Simulation summary

compound, space group, system, theory, remark, Arrhenius activation energy at 300 °C of the net-transport (not tracer) diffusivity of Zr (along c) [eV], log10 of the net-transport (not tracer) diffusivity of Zr in cm²/s at 100 °C (along c), log10 of the net-transport (not tracer) diffusivity of Zr in cm²/s at 300 °C (along c), log10 of the net-transport (not tracer) diffusivity of Zr in cm²/s at 400 °C (along c)
tetragonal Zr2Si (dizirconium silicide), "I4/mcm, #140", Zr-rich by 0.2 at.%, PBEsol + transition-state theory with r²SCAN vibrations, the same calculation in r2SCAN missed its lab check on diffusion in compounds; a lower path may exist, 2.09, -34.0, -24.0, -21.3